Computed values

We ran PET-OMat-S (machine-learned potential) on neutral V_N (site 3 of 6) in ordered In0.5Ga0.5N in P3m1 (36-atom supercell, elemental reference states) and found that its energy of formation is 2.6 eV.

We ran DFT-PBEsol on a neutral W-on-Mo antisite (next to 6 S) in WMoS2Te2 in P3m1 (36-atom cell, from the pure elements) (remark: doubtful: it includes the strain energy of another functional's geometry) and found that its energy of formation is 0.1 eV.

We ran RPBE on neutral V_N (next to 1 Al, 2 Ga and 1 In) in ordered In0.5Ga0.375Al0.125N in P-4 (32-atom supercell, elemental reference states) (remark: doubtful: it includes the strain energy of another functional's geometry) and found that its energy of formation is 2.4 eV.

We ran DFT-PBEsol on neutral Cd_Zn in ordered Mg0.5Cd0.25Zn0.25O in P4/mmm (32-atom supercell, elemental reference states) and found that its energy of formation is 0.6 eV.

We ran PBEsol+D3(BJ) on neutral V_As (site 1 of 2) in ordered GaP0.6As0.4 in Cm (30-atom supercell, elemental reference states) (remark: doubtful: it includes the strain energy of another functional's geometry) and found that its energy of formation is 3.0 eV.

When a neutral Sn vacancy in Zr2CSn MAX phase in P63/mmc (32-atom cell, from the pure elements) is calculated with DFT-PBEsol, the energy of formation is 2.7 eV.

When a neutral Mo-on-Te antisite in WMoS3Te in P3m1 (24-atom cell, from the pure elements) is calculated with rev-vdW-DF2, the energy of formation is 3.4 eV.

When a neutral Ta-on-Sn antisite (site 1 of 2) in TaSn3Se8 in P2/m (24-atom cell, from the pure elements) is calculated with LAK (remark: doubtful: it includes the strain energy of another functional's geometry), the energy of formation is -1.5 eV.